Simulation summary

According to PBEsol+DMFT, MnRh2S4 in Fd-3m has a calculated bandgap energy of 1.1 eV. At the DFT-HSE06 level, Ba3SrPd4Te4 in C2 (-0.75% biaxial strain in the (010) plane) shows a calculated bandgap energy of 1.0 eV. According to DFT-HSE06, monteponite (CdO) ((110) plane strained biaxially by +2%) (remark: doubtful) has a calculated bandgap energy of 0.8 eV. Experiment gives unstrained CdO (Fm-3m) an optical gap of 2.3 eV (direct). At the evGW0@r²SCAN level, gamma-InSe in #160 ((10-10) plane strained biaxially by -2.4%) shows a calculated bandgap energy of 1.4 eV. Experiment gives unstrained InSe (γ, R3m) a band gap of 1.25 eV (single crystal, 298 K, PL peak energy, exfoliated multilayer flake about 20 nm thick, photoluminescence). At the DFT-HSE06 level, Zr3TaC2 in #164 shows a calculated bandgap energy of 0.0 eV. At the mBJ level, CuMoO4 in #63 shows a calculated bandgap energy of 2.2 eV. At the WC level, Ni2In3 in #164 (under uniaxial strain of +1.5% in the [11-20] direction) shows a calculated bandgap energy of 0.0 eV. At the DFT (LDA) level, Ti4Mo3 in #8 (under an applied pressure of 15 GPa) shows a calculated bandgap energy of 0.0 eV. According to DFT-HSE06, LuInH4F2 in I4/mmm has a calculated bandgap energy of 3.2 eV. At the HSE06+D3(BJ) level, WReS2Te2 in #8 (under an applied pressure of 4 GPa) shows a calculated bandgap energy of 0.0 eV. At the DFT-HSE06 level, LaScO2Se in #63 (under uniaxial strain of +3.6% in the [100] direction) shows a calculated bandgap energy of 3.0 eV. According to DFT-r2SCAN, InGaP2 in #156 ((0001) plane strained biaxially by -3%) has a calculated bandgap energy of 1.2 eV. Experiment gives InGaP2 (phase not stated) a band gap of 1.83 eV (p-type layer in tandem cell).